{"compound": "Al(NMe2)3 adsorbed on bare Mo(110)", "system": "coverage 0.89 per nm², intact", "method": "r²SCAN+rVV10", "shortest bond from adsorbate Al to surface Mo [Å]": 2.65, "shortest bond from adsorbate N to surface Mo [Å]": 2.37, "largest change in Al-N bond length on adsorption [Å]": 0.144, "largest change in C-N bond length on adsorption [Å]": 0.024, "largest change in C-H bond length on adsorption [Å]": 0.010}